First-principles data

crystal  system  theory  remark  indium-hydrogen bond length, charge state 0 [angstrom]  harmonic ν(In-H) at charge state 0 [cm-1]  anharmonic In–H stretching frequency, charge state 0 [cm-1]  harmonic vibrational frequency of the In-D stretch, charge 0 [cm-1]  anharmonic In-D stretching frequency, charge state 0 [cm-1]
arsenic vacancy with an added hydrogen atom near the interface of Al₂O₃ deposited on cation-terminated In₀.₅Ga₀.₅As(001)  2.0 Å from interface 1 into the In₀.₅Ga₀.₅As, whose upper (001) face is cation-terminated and abuts Al₂O₃  r2SCAN  one site in one model; this method missed its lab check  1.774  1512  1449  1074  1040